Computed values

[r2SCAN] Mg2Cd2SeTe3 (Cm), +1.6% uniaxial strain along [001], other dimensions held: E_strained − E_unstrained = 1.367 meV per atom, longitudinal stress in uniaxial tension (+) or compression (−) = 0.940 GPa
[LDA] chalcopyrite MgSiP2 (I-42d), +1.5% biaxial strain in the (001) plane: harmonic average of the effective mass of holes over crystal directions = 0.323 mₑ
[HSEsol] W2TeO9 (Cm) (remark: doubtful: it includes the strain energy of another functional's geometry): ΔE relative to the Cmmm configuration = -16.26 meV per atom
[PBE+D3(BJ)] trigonal ordered GaTe0.25Se0.5S0.25 (P3m1): electron effective mass = 0.11 mₑ
[SCAN] monoclinic Ti3Nb2Ru5 (P2/m): N(E) within ~0.2 eV of EF = 0.627 states/eV per atom
[PBE] tetragonal NaLaIrO4 (I4mm): calculated VBM–CBM gap = 0.00 eV
[AM05] monoclinic In3As2Sb (Pm): calculated VBM–CBM gap = 0.00 eV
[MACE-MPA-0 (machine-learned potential)] cubic Li2InPb (Fm-3m): bulk modulus B0 = 29 GPa
[optB86b-vdW] orthorhombic MnCuP (Pnma): magnetic moment = 0.38 μ_B/atom
[PBEsol] orthorhombic CaSe3 (Pmm2): Fermi-surface average of vF = 13.25 10⁵ m/s
[SevenNet-l3i5 (machine-learned potential)] CsCl-type TiZn: V/N = 15.6 Å3/atom
[SevenNet-0 (machine-learned potential)] cubic ordered SrTe0.75Se0.25 (Pm-3m): bulk modulus B0 = 34 GPa